First-principles data

Ga2AlBAs4 (P3m1), -3% uniaxial strain along [1-100] by PBEsol -> mean transverse normal strain 0.701 %
BiF6Zn (R-3), [0001] axis strained uniaxially by +1.2% by PBEsol -> mean transverse normal strain -0.914 %
A7 elemental antimony, [11-20] axis strained uniaxially by +2% by PBEsol -> mean transverse normal strain -0.705 %
GaIn3Se4 (I-42m), [001] axis strained uniaxially by +1.5% by r²SCAN -> mean transverse normal strain -0.412 %
ferroelectric lithium metatantalate, [0001] axis strained uniaxially by -1.6% by PBEsol -> mean transverse normal strain 0.479 %
NbO2 (I41/amd), +1.5% uniaxial strain along [001] by PBEsol -> mean transverse normal strain -0.087 %
Co2Ni3Si10 (R-3m), +0.5% uniaxial strain along [0001] by PBEsol -> mean transverse normal strain -0.116 %
H7ReSr3 (P63/mmc), [0001] axis strained uniaxially by +3% by PBEsol -> mean transverse normal strain -0.737 %
dichromium tritelluride (R-3), [0001] axis strained uniaxially by +1.2% by LDA -> mean transverse normal strain -0.369 %
2H-MoTe2 (P63/mmc), +1.2% uniaxial strain along [1-100] by rVV10 -> mean transverse normal strain -0.281 %
aluminium nitride, [11-20] axis strained uniaxially by -1% by PBE -> mean transverse normal strain 0.239 %
Ge3N8Si3 (R-3m), [1-100] axis strained uniaxially by +2.4% by PBEsol -> mean transverse normal strain -0.405 %
PbSSeSn (P4/mmm), [110] axis strained uniaxially by +2% by LDA -> mean transverse normal strain -0.169 %
sodium ferrite (R-3m), [0001] axis strained uniaxially by +1.6% by LDA -> mean transverse normal strain -0.347 %
AlInP2 (P-4m2), [001] axis strained uniaxially by -0.5% by PBEsol -> mean transverse normal strain 0.174 %
hexagonal gadolinium trichloride, [0001] axis strained uniaxially by -1% by PBEsol -> mean transverse normal strain 0.517 %
BST 50/50 (P4/mmm), [110] axis strained uniaxially by +2% by PBE -> mean transverse normal strain -0.505 %
C2SiTi (P3m1), [1-100] axis strained uniaxially by -2.4% by PBE -> mean transverse normal strain 0.609 %
CdMgS2 (P3m1), [11-20] axis strained uniaxially by -3% by PBEsol -> mean transverse normal strain 1.053 %
LaYAl2O6 (I-42m), +1.2% uniaxial strain along [110] by PBEsol -> mean transverse normal strain -0.310 %
CdHgSTe (P3m1), [0001] axis strained uniaxially by +1.2% by PBEsol -> mean transverse normal strain -0.375 %
Ti4NbN5 (R-3m), +1.6% uniaxial strain along [0001] by PBEsol -> mean transverse normal strain -0.464 %
Co6Ge5SiZr (P-6m2), [1-100] axis strained uniaxially by +1% by PBEsol -> mean transverse normal strain -0.212 %
AlAs4GaIn4Sb2 (P3m1), [1-100] axis strained uniaxially by -2.4% by PBEsol -> mean transverse normal strain 0.699 %